Simulation summary

HgGa2PbBr4 (C2/m) by optB88-vdW -> E_form -0.90 eV atom⁻¹